{"compound": "CoAlGe", "space_group": "P4/nmm", "method": "PBEsol", "formation energy from the elements [eV per atom]": -0.4}
{"compound": "ScCoFeGe2", "space_group": "F222", "method": "AM05", "density of states within about 0.4 eV of the Fermi energy [states/eV per atom]": 0.774}
{"compound": "ZrMn2Ti3Nb3Au3", "space_group": "#35", "method": "PBEsol+DMFT", "calculated bandgap energy [eV]": 0.0}
{"compound": "Zr3RhGa5", "space_group": "#189", "method": "PET-OMat-S (machine-learned potential)", "remark": "without LO-TO splitting", "highest-frequency Γ mode without LO–TO splitting [cm-1]": 231}
{"compound": "COS", "space_group": "R3m", "method": "rVV10", "min. optical phonon freq. at Γ (imag. as negative) [cm-1]": 105.0}
{"compound": "ZrPtS3Te", "space_group": "#156", "method": "LDA", "density of states within about 0.2 eV of the Fermi energy [states/eV per atom]": 0.202}
{"compound": "Ni2CuSn", "space_group": "#194", "method": "PBEsol", "remark": "without LO-TO splitting", "highest-frequency Γ mode without LO–TO splitting [cm-1]": 261}
{"compound": "Sc4As3Te", "space_group": "Cmmm", "method": "optB86b-vdW", "density of states within about 0.2 eV of the Fermi energy [states/eV per atom]": 0.295}